DFT results

triclinic Al3In3PAs5 in P1; PBEsol; harmonic mean of the directional hole effective masses 0.180 mₑ; mixing energy relative to In6PAs5 and Al6PAs5 in the R3 structure 8.402 meV per atom
tetragonal MgSc3Ni2 in P4/mmm; r²SCAN; E_f -0.35 eV atom⁻¹
monoclinic YC2 in C2/m; rVV10; N(E) within ~0.4 eV of EF 0.135 states/eV per atom
orthorhombic Mg5SSe4 (010) surface in Immm, 10.8 Å slab; sX-LDA; ionization energy 5.83 eV
rhombohedral BiFeO3 in R3c, lithium replacing bismuth, site fraction 1/8; mBEEF; cell spin magnetic moment 2 μ_B; largest atomic spin magnetic moment 3.969 μ_B
BaTiO3 in C2/m, neutral H interstitial, 30-atom cell; PBEsol; cell spin magnetic moment 1 μ_B; largest atomic spin magnetic moment 0.304 μ_B
cubic CoGa2 in Fm-3m; r²SCAN; length of lattice vector a 5.601 Å; calculated density 7.500 g/cm³; mean nearest-neighbor separation 2.425 Å; average distance d_avg from Ga to the 4 nearest atoms 2.425 Å
Tl4InI5, (010) film, ca. 10 Å thick, outermost indium exchanged for sodium; HSE06; ionization energy 5.30 eV